{"formula": "hydroxylated (0001) surface of α-Al2O3 with a bridging OH density of 15.3 nm⁻²", "case": "adsorbed product of the step O-SiMe3* + Al2Me6 → O-Al2Me5* + SiMe4 (earlier: SiMe3(NMe2) binds at O-H and loses NMe2 as HNMe2), adsorbed at a surface density of 0.73 × 10¹⁴ per cm²", "xc": "r2SCAN on r2SCAN+rVV10 geometries", "remark": "the product may have lower forms", "change in vacuum level on adsorption (after minus before) [eV]": 0.87}
{"formula": "a-SiO2 (4.1 OH/nm²)", "case": "intact adsorbed H2O2, adsorbed at a surface density of 0.69 × 10¹⁴ per cm²", "xc": "r2SCAN on r2SCAN+rVV10 geometries", "remark": "one small patch, and a learned potential made the glass; the surface is metastable, as it has a lower form", "change in vacuum level on adsorption (after minus before) [eV]": 0.23}